ordered Ba$_{0.5}$Sr$_{0.5}$NiO$_{3}$ in Fm$\bar{3}$m, cubic / r2SCAN meta-GGA (remark: doubtful: the cell and its end members may not have kept one structure) / energy of mixing from SrNiO3 and BaNiO3 in the Pm-3m structure 9.138 meV/atom